{"compound": "ScCo2GaC", "space_group": "Cmcm", "method": "r2SCAN", "electric field gradient Vzz at Sc [×10²¹ V/m²]": -0.82, "EFG asymmetry parameter η at the Sc site": 0.67, "magnitude of the Sc quadrupole coupling constant [MHz]": 4.34, "highest NQR transition frequency for Sc [MHz]": 0.885, "electric field gradient Vzz at Co [×10²¹ V/m²]": 5.18, "EFG asymmetry parameter η at the Co site": 0.65}
{"compound": "Ga3Pt4Ba2Si", "space_group": "P-4m2, tetragonal", "method": "r2SCAN", "electric field gradient Vzz at Ba [×10²¹ V/m²]": 2.36, "EFG asymmetry parameter η at the Ba site": 0.52, "magnitude of the Ba quadrupole coupling constant [MHz]": 13.4, "highest NQR transition frequency for Ba [MHz]": 7.02, "electric field gradient Vzz at Si [×10²¹ V/m²]": -1.91, "EFG asymmetry parameter η at the Si site": 0.00}
{"compound": "MgPb2Cs3F9", "space_group": "P-3m1, trigonal", "method": "r2SCAN", "electric field gradient Vzz at Pb [×10²¹ V/m²]": -1.64, "EFG asymmetry parameter η at the Pb site": 0.00, "electric field gradient Vzz at Mg [×10²¹ V/m²]": -0.006, "EFG asymmetry parameter η at the Mg site": 0.00, "magnitude of the Mg quadrupole coupling constant [MHz]": 0.028, "highest NQR transition frequency for Mg [MHz]": 0.008}
{"compound": "K2Fe(SO4)2·2H2O", "space_group": "P-1, triclinic", "method": "r2SCAN+U", "electric field gradient Vzz at K [×10²¹ V/m²]": 1.10, "EFG asymmetry parameter η at the K site": 0.76, "magnitude of the K quadrupole coupling constant [MHz]": 1.60, "highest NQR transition frequency for K [MHz]": 0.876, "electric field gradient Vzz at Fe [×10²¹ V/m²]": 18.8, "EFG asymmetry parameter η at the Fe site": 0.13}
{"compound": "Zn9Rh2Y3", "space_group": "Immm, orthorhombic", "method": "r2SCAN", "electric field gradient Vzz at Rh [×10²¹ V/m²]": 2.76, "EFG asymmetry parameter η at the Rh site": 0.84}
{"compound": "UPb2RbBr8", "space_group": "P2/m, monoclinic", "method": "r2SCAN+U", "electric field gradient Vzz at Rb [×10²¹ V/m²]": 1.16, "EFG asymmetry parameter η at the Rb site": 0.68, "magnitude of the Rb quadrupole coupling constant [MHz]": 3.74, "highest NQR transition frequency for Rb [MHz]": 2.01, "electric field gradient Vzz at Pb [×10²¹ V/m²]": -7.89, "EFG asymmetry parameter η at the Pb site": 0.80}
{"compound": "MnRh2Te2Se2", "space_group": "C2/m", "method": "r2SCAN", "electric field gradient Vzz at Mn [×10²¹ V/m²]": 3.75, "EFG asymmetry parameter η at the Mn site": 0.70, "magnitude of the Mn quadrupole coupling constant [MHz]": 29.9, "highest NQR transition frequency for Mn [MHz]": 8.32, "electric field gradient Vzz at Rh [×10²¹ V/m²]": 2.69, "EFG asymmetry parameter η at the Rh site": 0.56}
{"compound": "Zr5B2Te", "space_group": "I4/mcm, tetragonal", "method": "r2SCAN", "electric field gradient Vzz at B [×10²¹ V/m²]": 0.68, "EFG asymmetry parameter η at the B site": 0.23, "magnitude of the B quadrupole coupling constant [MHz]": 0.671, "highest NQR transition frequency for B [MHz]": 0.338, "electric field gradient Vzz at Te [×10²¹ V/m²]": 10.6, "EFG asymmetry parameter η at the Te site": 0.00}
{"compound": "Rb6OBr4", "space_group": "R-3c, rhombohedral", "method": "r2SCAN+rVV10", "electric field gradient Vzz at Rb [×10²¹ V/m²]": -5.66, "EFG asymmetry parameter η at the Rb site": 0.45, "magnitude of the Rb quadrupole coupling constant [MHz]": 18.3, "highest NQR transition frequency for Rb [MHz]": 9.44, "electric field gradient Vzz at O [×10²¹ V/m²]": -0.11, "EFG asymmetry parameter η at the O site": 0.00}
{"compound": "Cu4Mg8Ca", "space_group": "I4/mmm, tetragonal", "method": "r2SCAN", "electric field gradient Vzz at Ca [×10²¹ V/m²]": -0.22, "EFG asymmetry parameter η at the Ca site": 0.00, "magnitude of the Ca quadrupole coupling constant [MHz]": 0.221, "highest NQR transition frequency for Ca [MHz]": 0.047, "electric field gradient Vzz at Cu [×10²¹ V/m²]": -2.07, "EFG asymmetry parameter η at the Cu site": 0.49}
{"compound": "In3PtNi2Y3", "space_group": "P-62m, hexagonal", "method": "r2SCAN", "electric field gradient Vzz at In [×10²¹ V/m²]": -5.88, "EFG asymmetry parameter η at the In site": 0.59, "magnitude of the In quadrupole coupling constant [MHz]": 110, "highest NQR transition frequency for In [MHz]": 17.8}
{"compound": "Al2PtCa", "space_group": "Cmcm, orthorhombic", "method": "r2SCAN", "electric field gradient Vzz at Ca [×10²¹ V/m²]": -3.65, "EFG asymmetry parameter η at the Ca site": 0.83, "magnitude of the Ca quadrupole coupling constant [MHz]": 3.60, "highest NQR transition frequency for Ca [MHz]": 0.714, "electric field gradient Vzz at Al [×10²¹ V/m²]": 2.83, "EFG asymmetry parameter η at the Al site": 0.09}
{"compound": "GaIn12Mg6", "space_group": "R-3, rhombohedral", "method": "r2SCAN", "electric field gradient Vzz at Mg [×10²¹ V/m²]": 0.71, "EFG asymmetry parameter η at the Mg site": 0.08, "magnitude of the Mg quadrupole coupling constant [MHz]": 3.44, "highest NQR transition frequency for Mg [MHz]": 1.03, "electric field gradient Vzz at Ga [×10²¹ V/m²]": 5.99, "EFG asymmetry parameter η at the Ga site": 0.00}
{"compound": "Ag3TeSe2", "space_group": "C2/m", "method": "r2SCAN+rVV10", "electric field gradient Vzz at Te [×10²¹ V/m²]": 57.6, "EFG asymmetry parameter η at the Te site": 0.03}
{"compound": "In2ZnSeS3", "space_group": "P1, triclinic", "method": "r2SCAN+rVV10", "electric field gradient Vzz at Zn [×10²¹ V/m²]": 0.87, "EFG asymmetry parameter η at the Zn site": 0.28, "magnitude of the Zn quadrupole coupling constant [MHz]": 2.58, "highest NQR transition frequency for Zn [MHz]": 0.763, "electric field gradient Vzz at Se [×10²¹ V/m²]": -17.2, "EFG asymmetry parameter η at the Se site": 0.36}
{"compound": "Ag5TeSe2", "space_group": "I4/mmm, tetragonal", "method": "r2SCAN+rVV10", "electric field gradient Vzz at Te [×10²¹ V/m²]": -5.57, "EFG asymmetry parameter η at the Te site": 0.00, "electric field gradient Vzz at Se [×10²¹ V/m²]": 5.67, "EFG asymmetry parameter η at the Se site": 0.00}
{"compound": "C14H10Br2Cu2N4", "space_group": "C2/c", "method": "r2SCAN+rVV10", "electric field gradient Vzz at Cu [×10²¹ V/m²]": 5.37, "EFG asymmetry parameter η at the Cu site": 0.71, "magnitude of the Cu quadrupole coupling constant [MHz]": 28.6, "highest NQR transition frequency for Cu [MHz]": 15.4, "electric field gradient Vzz at Br [×10²¹ V/m²]": 20.3, "EFG asymmetry parameter η at the Br site": 0.72}
{"compound": "NiTi4C2", "space_group": "Cmcm, orthorhombic", "method": "r2SCAN", "electric field gradient Vzz at Ni [×10²¹ V/m²]": -6.82, "EFG asymmetry parameter η at the Ni site": 0.18, "magnitude of the Ni quadrupole coupling constant [MHz]": 26.7, "highest NQR transition frequency for Ni [MHz]": 13.4, "electric field gradient Vzz at C [×10²¹ V/m²]": -0.24, "EFG asymmetry parameter η at the C site": 0.82}
{"compound": "ScWB2", "space_group": "P2/c", "method": "r2SCAN", "electric field gradient Vzz at Sc [×10²¹ V/m²]": 2.53, "EFG asymmetry parameter η at the Sc site": 0.34, "magnitude of the Sc quadrupole coupling constant [MHz]": 13.4, "highest NQR transition frequency for Sc [MHz]": 2.84, "electric field gradient Vzz at W [×10²¹ V/m²]": -8.25, "EFG asymmetry parameter η at the W site": 0.56}
{"compound": "FeZnSi4O10", "space_group": "P4/ncc, tetragonal", "method": "r2SCAN+U", "electric field gradient Vzz at Si [×10²¹ V/m²]": -2.44, "EFG asymmetry parameter η at the Si site": 0.29}
{"compound": "BeHgS2", "space_group": "Pna2_1, orthorhombic", "method": "r2SCAN", "electric field gradient Vzz at Be [×10²¹ V/m²]": 0.051, "EFG asymmetry parameter η at the Be site": 0.21, "magnitude of the Be quadrupole coupling constant [MHz]": 0.065, "highest NQR transition frequency for Be [MHz]": 0.033}
{"compound": "hexagonal GaYO3", "space_group": "P6_3cm, hexagonal", "method": "r2SCAN", "electric field gradient Vzz at Ga [×10²¹ V/m²]": -12.2, "EFG asymmetry parameter η at the Ga site": 0.04, "magnitude of the Ga quadrupole coupling constant [MHz]": 50.6, "highest NQR transition frequency for Ga [MHz]": 25.3}
{"compound": "BaCu2CrS4", "space_group": "I222", "method": "r2SCAN", "electric field gradient Vzz at S [×10²¹ V/m²]": -4.84, "EFG asymmetry parameter η at the S site": 0.33, "magnitude of the S quadrupole coupling constant [MHz]": 8.12, "highest NQR transition frequency for S [MHz]": 4.14}
{"compound": "RbN2H6Se", "space_group": "C2/c, monoclinic", "method": "r2SCAN+rVV10", "electric field gradient Vzz at Rb [×10²¹ V/m²]": -3.22, "EFG asymmetry parameter η at the Rb site": 0.45, "magnitude of the Rb quadrupole coupling constant [MHz]": 10.4, "highest NQR transition frequency for Rb [MHz]": 5.38, "electric field gradient Vzz at N [×10²¹ V/m²]": -7.51, "EFG asymmetry parameter η at the N site": 0.14}